DFT results

r²SCAN gives Cd on the N site (CdN) in TiN in Fm-3m, No. 225 a Bader charge of Cd of -0.57 e, a magnetic moment of Cd of 0 μB, a relaxation volume of 17.0 Å³, a shortest Cd-Ti distance of 2.40 Å and a shortest Cd-N distance of 3.01 Å.